Si(100)-(2×1), with one F on each dimer atom, reacted HfCl4 (split into Cl3FHf (with F from the slab, on F) and Cl (on Si)), coverage 0.85 per nm² by r2SCAN on r2SCAN+rVV10 geometries (remark: other products may be lower) → vacuum level (VL) shift due to the adsorbate, referenced to the adsorbate-free surface 0.15 eV
clean α-Al2O3(0001), intact adsorbed SiH2Cl2, surface concentration Γ = 0.73 nm⁻² by r2SCAN on r2SCAN+rVV10 geometries (remark: at best metastable, as a reacted form is lower) → vacuum level (VL) shift due to the adsorbate, referenced to the adsorbate-free surface -0.49 eV
pristine (-111) facet of m-HfO2, intact adsorbed N2O, surface concentration Γ = 0.76 nm⁻² by r2SCAN on r2SCAN+rVV10 geometries → vacuum level (VL) shift due to the adsorbate, referenced to the adsorbate-free surface -0.24 eV
α-cristobalite SiO2 (101) with silanol number αOH = 4.9 nm⁻² (single silanols), intact adsorbed TiI4, surface concentration Γ = 0.61 nm⁻² by r2SCAN on r2SCAN+rVV10 geometries → vacuum level (VL) shift due to the adsorbate, referenced to the adsorbate-free surface 0.26 eV